First-principles data

Compound, Symmetry, Functional, Ferromagnetic stabilization energy relative to the lowest competing magnetic order [meV per magnetic atom]
Ni5OF8, "P-1, no. 2", r2SCAN+U, -16.9